{"formula": "gaseous AsHF", "case": "name: fluorohydridoarsenic", "xc": "ωB97X-D3(BJ)", "distance between the arsenic and hydrogen atoms [Å]": 1.529, "distance between the arsenic and fluorine atoms [Å]": 1.750, "θ_F-As-H [°]": 94}
{"formula": "gaseous W(CO)4(SMe2)", "case": "name: tetracarbonyl(dimethyl sulfide)tungsten", "xc": "PBE0-D3(BJ)//ωB97X-D3(BJ)", "remark": "not checked against measurements", "ionisation energy (vertical) [eV]": 7.49, "IP_ad [eV]": 7.24, "vertical EA [eV]": 1.27, "adiabatic electron affinity [eV]": 1.48, "VDE (anion) [eV]": 1.78}
{"formula": "the gas-phase ion-pair formation e⁻ + NbCl4 → NbCl3⁺ + Cl⁻ + e⁻", "xc": "CCSD(T)//ωB97X-D3(BJ)", "remark": "not checked against measurements", "thermochemical reaction threshold ΔE(0 K) [eV]": 8.55}
{"formula": "Nb(N(CH₃)₂)4* → Nb(N(CH₃)₂)3* + N(CH₃)₂* on the Si-terminated NbSi₂(101̄2) surface", "xc": "harmonic transition-state theory on r2SCAN+rVV10//rev-vdW-DF2", "remark": "the same calculation in rev-vdW-DF2 missed its lab check on barriers", "log10 k_fwd (s⁻¹) at 200 °C": 9.2, "log10 k_fwd (s⁻¹) at 300 °C": 9.9, "log10 k_fwd (s⁻¹) at 400 °C": 10.3, "log10(k_rev/s⁻¹) at 300 °C, per site at unit coverages": -9.6}
{"formula": "Au", "sg": "Fm3̄m", "case": "free-standing (100) nanofilm (thickness 1.86 nm), 9 atomic layers, 300 K, current along [011]", "xc": "PBEsol on rescaled r2SCAN geometries", "remark": "not checked against measurements", "Sharvin conductance per unit width [G₀/nm]": 20.8, "area-normalized ballistic conductance [×10¹⁵ S/m²]": 0.878, "Sharvin conductance per unit area relative to the bulk value": 0.956, "conductivity relative to bulk at the same constant relaxation time": 0.891}
{"formula": "the gas-phase dissociation Ti(NH2) → Ti + NH2", "xc": "B2GP-PLYP-D3(BJ)//ωB97X-D3(BJ)", "remark": "not checked against measurements; a ground state's spin is unsure", "BDE at 0 K [eV]": 3.23}
{"formula": "amorphous In-Zn-O with In:Zn = 1:3", "case": "Zn atom (bonded to 5 O; 2.87 Å from the defect) at interstitial H (charge +1; as a hydroxyl; nearest metals Zn at 2.2 Å, Zn at 2.3 Å, In at 2.7 Å, In at 2.8 Å and Zn at 2.9 Å)", "xc": "LAK on r2SCAN geometries", "remark": "such values missed their lab check; a learned potential made the glass", "electric quadrupole interaction constant C_Q(⁶⁷Zn) [MHz]": 18.6}
{"formula": "polar orthorhombic (Pca21) Hf₀.₅Zr₀.₅O₂ with Fe on 6.25% of the cation sites and compensating vacancies on 1.56% of the O sites", "case": "stress-free, one quasi-random Hf15Zr15Fe2O63 cell, single domain, axis 1 the long one and 3 along the polarization as counted from fluorite", "xc": "GGA-PBEsol", "remark": "not checked against measurements", "elastic modulus C11 [GPa]": 319, "elastic modulus C22 [GPa]": 358, "elastic modulus C33 [GPa]": 360, "elastic modulus C23 [GPa]": 116, "elastic modulus C13 [GPa]": 92, "elastic modulus C12 [GPa]": 120}